A (110) surface slab of Pt8V (~12 Å thick, outermost Pt replaced by Pd) was studied in PBEsol+DMFT, where its computed band gap equals 0.00 eV.

The (100) surface of Mo3CoNi2Si3 (space group Imm2) (7.4 Å film) was studied in DFT (PBEsol), where its work function φ equals 4.88 eV.

Within PET-OMAD-S (machine-learned potential), Sc4Li2Al3Ga (space group Amm2) is found to have a V/N of 19.6 Å³/atom.

Within DFT (r2SCAN), the neutral Vac_Si defect (site 7 of 10) in rhombohedral Sn3GeSi10 (space group R3m) (periodic cell with 42 atoms) is found to have a largest displacement of a host atom of 2.132 Å.

Within DFT (PBEsol), the neutral Vac_Mg defect (9-fold site) in tetragonal Ga2Mg4N (space group I41/amd) (28-atom cell, chemical potentials of the pure elements) is found to have a formation enthalpy of 1.40 eV.

A (101)-oriented surface of tetragonal Ir5Mo4V (space group P4/mmm) (10.8 Å thick) was studied in hybrid DFT (HSE06), where its DOS within ~0.2 eV of E_F equals 0.612 states/eV per atom.

A two-dimensional (2D) nanosheet of orthorhombic VTe5 (space group Cmcm) (number of layers: 2) was studied in r2SCAN+D3(BJ), where its mean nearest-neighbor separation equals 2.772 Å, its thickness t measured between outermost atomic centres equals 12.15 Å and its mean layer spacing equals 7.178 Å.

Within rVV10, a sheet of SnSe5 (space group C2/m) (1 layer) is found to have a cleavage energy E_cl of 0.41 J/m^2.

The Rh_Fe defect in hcp elemental iron (1 in every 36 substituted) was studied in DFT (r2SCAN) (remark: doubtful: the cells may be in different spin or electronic states, so their differences needn't come from the stated change), where its net magnetic moment of the simulation cell (spin only) equals 91.53 μB.

Within DFT (PBEsol), the neutral Vac_Cd defect in cubic Pd3CdO4 (space group Pm-3n) (periodic cell with 32 atoms) is found to have a DOS within ~0.4 eV of E_F of 0.299 states/eV per atom.

Within DFT (r2SCAN), tetragonal Ni5Pt2Rh (space group I4/mmm) is found to have a total magnetic moment per atom of 0.72 Bohr magnetons per atom.

A (001)-oriented surface of tetragonal ZnCu4Ni4 (space group I4/mmm) (7.1 Å thick) was studied in DFT (LDA), where its DOS within ~0.2 eV of E_F equals 1.104 states/eV per atom.

Within DFT (r2SCAN), rhombohedral Sn2Ca (space group R-3m) is found to have a computed band gap of 0.00 eV.

Within DFT (r2SCAN), the Nb_Si defect in C40 moly disilicide (1 in every 18 substituted) is found to have an energy of substitution of 2.24 eV.

The (010) surface of Na2Li2NpO5 (space group Cm) (4.5 Å film) was studied in HSE12s, where its ionization potential equals 5.75 eV.

Within HSEsol, a neutral N-on-Br antisite in Ba2CN2BrI (space group Cm) (28-atom cell) is found to have a computed maximum bandgap in the neighbourhood of the Fermi energy of 2.748 eV, a computed gap between the highest occupied and lowest unoccupied levels of 2.748 eV, a net magnetic moment of the simulation cell (spin only) of 2 μB and a largest atomic spin magnetic moment of 1.811 μB.